Computed values

crystal  space group  system  measured  functional  remark  result
IrCoSi2  P21  (001) surface, 4.6 Å film  -  PBEsol  doubtful: the k-mesh, or the interpolation on it, may be too coarse  electron work function 4.8 eV
SnSi4C5  R3m  neutral C vacancy (site 4 of 5), 30-atom cell  -  PBE  -  average outward relaxation of the first-neighbor shell around the defect -0.098 Å; maximum change in position of a host atom 0.162 Å
InCu3O2  R-3m  -  -  PBE  -  softest optical mode frequency at q = 0 (negative if unstable) 53.73 cm-1
Cd2AsI  P3m1  -  -  PET-OMAD-S+D3(BJ) (machine-learned potential)  -  cell volume per atom 31 Å³ per atom
HfZrS₃Se  P3m1  neutral Se interstitial, 24-atom cell, from the pure elements  -  PET-OMat-S+D3(BJ) (machine-learned potential)  -  formation energy E_f 1.8 eV
Bi₃SbO₄Br₄  I4mm  -  -  PBE+D3(BJ)  -  crystal density 7.582 g/cm^3; mean nearest-neighbour (NN) spacing 2.558 Å; cell length a 5.518 Å; unit-cell edge length c 16.29 Å; avg. distance from Bi to its 4 NNs 2.358 Å; avg. distance from Sb to its 4 NNs 2.212 Å
HfTaSi2  R-3m  (11-20) surface, 7.3 Å film  -  PBEsol  -  electron work function 4.5 eV
Ni2Si  Fm-3m  (110) surface, 9.4 Å film  Ni2Si (Pnma): work function 4.9 eV  PBEsol  -  electron work function 5.0 eV
TaP  I41md  (110) surface, 8.3 Å film  -  PBE  -  surface formation energy 2.3 J/m²
NiSi (nickel monosilicide)  -  (001) thin film, about 11 Å thick, with Co for the outermost Ni  -  optB88-vdW  -  electron work function 4.8 eV
NaAlSi  P4/nmm  neutral O interstitial, 24-atom cell  -  LDA  -  density of electronic states g(E) within roughly 0.4 eV on either side of the Fermi level 0.170 states/eV per atom
Pt3Zn2Ni  C2/m  -  -  PBE  -  formation energy from the elements -0.4 eV per atom
TaNb₂CN₂  Immm  -  -  PET-OMat-S (machine-learned potential)  -  shear modulus (VRH average) 123.3 GPa; polycrystalline Young's modulus (Hill) 322.1 GPa; Poisson's ratio (Voigt–Reuss–Hill average) 0.306; aggregate compressional wave velocity VP 6.632 km s⁻¹; transverse acoustic velocity vT in polycrystalline form 3.505 km s⁻¹; Debye characteristic temperature from elastic data 521.1 K
Ba₄Zr₃SnO₁₂  P4/mmm  neutral Zr vacancy defect (site 1 of 2), 40-atom cell, from the pure elements  -  r2SCAN+rVV10  doubtful: it includes the strain energy of another functional's geometry  formation energy E_f 18.0 eV
CrGe₂Se₂S  Immm  -  -  r²SCAN  -  magnetic moment per atom 0.7 Bohr magnetons per atom
Sc₉Al₆CN₁₄  C2/m  -  -  r2SCANh  -  calculated largest Eg near the Fermi energy 0.555 eV; calculated E_gap (HOMO-LUMO) 0.000 eV